First-principles data

Crystal, Space group, Case, Functional, Remark, Formation energy [eV]
antiperovskite Co3PdN, -, "neutral H interstitial defect (H_i), 35-atom cell, from the pure elements", N12, doubtful: it includes the strain energy of another functional's geometry, -0.15
HfZrMnFe, F-43m, "neutral Zr on the Mn site (ZrMn), 32-atom cell, from the pure elements", r²SCAN, doubtful: it includes the strain energy of another functional's geometry, 2.12
SrCaU2O8, P2/m, "neutral vacant O site (VO) (site 3 of 4), 24-atom cell, from the pure elements", optPBE-vdW, doubtful: it includes the strain energy of another functional's geometry, 2.60
La6P3As2Bi, P-1, "neutral vacant As site (VAs), 36-atom cell, from the pure elements", r2SCAN+D3(BJ), -, 3.39
HfSeTe, -, "neutral Hf vacancy (next to 3 Se and 3 Te) in a sheet, 27-atom cell, from the pure elements", HSE, doubtful: it includes the strain energy of another functional's geometry, 5.85
Mg6ZnGa, C2/m, "neutral C interstitial defect (C_i), 32-atom cell, from the pure elements", r²SCAN, -, 0.53
Mg4Sc5Al, P4/mmm, "neutral Al on the Mg site (AlMg) (8-fold site), 40-atom cell, from the pure elements", r2SCAN+rVV10, -, -1.04
La2Rh4AgSb3, P-4m2, "neutral La-on-Rh antisite (site 2 of 3), 30-atom cell, from the pure elements", HSE, doubtful: it includes the strain energy of another functional's geometry, 1.84